{"formula": "monoclinic BaO₃Ti(001)", "sg": "C2/c", "case": "5.9 Å film", "xc": "r2SCAN", "ionization energy [eV]": 5.69}
{"formula": "CeTi2O6", "sg": "P-31m", "case": "(11-20) surface, 5.1 Å film", "xc": "r2SCAN", "ionization energy [eV]": 7.16}
{"formula": "rhombohedral CuGePS(11-20)", "sg": "R3m", "case": "9.3 Å film", "xc": "HISS", "ionization energy [eV]": 5.90}
{"formula": "Nb4GeSe8", "sg": "F-43m", "case": "(001) surface, 10.4 Å film", "xc": "HSE12", "ionization energy [eV]": 5.28}
{"formula": "cubic CaIrY(110)", "sg": "F-43m", "case": "7.1 Å film", "xc": "optB86b-vdW", "ionization energy [eV]": 3.35}
{"formula": "HNiOCl", "sg": "R3m", "case": "(010) surface, 8.1 Å film", "xc": "PBEsol", "ionization energy [eV]": 5.95}
{"formula": "wolframite-type GaNbO₄(010)", "case": "16.7 Å film", "xc": "EV93", "ionization energy [eV]": 6.75}
{"formula": "rhombohedral AlSbTeZn(11-20)", "sg": "R3m", "case": "4.3 Å film", "xc": "r2SCAN", "ionization energy [eV]": 5.50}
{"formula": "tetragonal CdF₂(110)", "sg": "P4₂/mnm", "case": "7.2 Å film", "xc": "WC", "ionization energy [eV]": 8.24, "observed": "CdF2 (Fm-3m): ionisation energy = 11.7 eV (photoemission threshold, Ar-sputtered and annealed surface, UPS)"}
{"formula": "monoclinic ordered In₀.₂₅Ga₀.₇₅Te₀.₂₅Se₀.₇₅", "sg": "Cm", "case": "2D sheet, 1 layer", "xc": "HSE06+D3", "remark": "doubtful", "ionization energy [eV]": 5.82}
{"formula": "tetragonal AlBaGaTe₄(100)", "sg": "P4/nbm", "case": "16.8 Å film", "xc": "rev-vdW-DF2", "ionization energy [eV]": 5.58}
{"formula": "hexagonal ordered Ba₀.₅Ca₀.₅S(11-20)", "sg": "P6₃/mmc", "case": "6.2 Å film", "xc": "HSE06", "ionization energy [eV]": 4.33}
{"formula": "VTeSe4", "sg": "P-1", "case": "sheet, 1 layer", "xc": "r²SCAN+rVV10", "ionization energy [eV]": 5.19}
{"formula": "In6Ga2TeSe7", "sg": "Cm", "case": "sheet, 1 layer", "xc": "r²SCAN+D4+SOC", "remark": "doubtful", "ionization energy [eV]": 5.96}
{"formula": "rhombohedral ordered Ga₀.₆Al₀.₄P₀.₂Sb₀.₈(11-20)", "sg": "R3m", "case": "8.5 Å film", "xc": "r²SCAN+SOC", "ionization energy [eV]": 4.99}
{"formula": "orthorhombic LaNbO₄(110)", "sg": "Cmc2₁", "case": "7.6 Å film", "xc": "PBEsol", "ionization energy [eV]": 5.86}
{"formula": "rhombohedral As₂SeTe₂", "sg": "R-3m", "case": "2D sheet, 3 layers", "xc": "LAK", "ionization energy [eV]": 4.67}
{"formula": "Sb2S3", "sg": "P21/c", "case": "sheet, 1 layer", "xc": "HISS", "ionization energy [eV]": 6.48}
{"formula": "monoclinic ordered Cd₀.₇₅Hg₀.₂₅S₀.₇₅Se₀.₂₅(010)", "sg": "Cm", "case": "6.3 Å film", "xc": "LDA", "ionization energy [eV]": 5.97}
{"formula": "orthorhombic INaO₃(100)", "sg": "Pnma", "case": "9.6 Å film", "xc": "LDA", "ionization energy [eV]": 6.93}
{"formula": "triclinic CdCsLiO₂(010)", "sg": "P-1", "case": "5.6 Å film", "xc": "PBEsol", "ionization energy [eV]": 3.78}
{"formula": "hexagonal KSbZn(11-20)", "sg": "P-6m2", "case": "4.5 Å film", "xc": "optPBE-vdW", "ionization energy [eV]": 3.38}
{"formula": "orthorhombic ordered Sc₀.₄In₀.₄Ga₀.₂N(010)", "sg": "Immm", "case": "4.6 Å film", "xc": "optB88-vdW", "ionization energy [eV]": 4.53}
{"formula": "rhombohedral Cl₆InLi₂Rb(11-20)", "sg": "R-3", "case": "6.4 Å film", "xc": "PBEsol", "ionization energy [eV]": 7.14}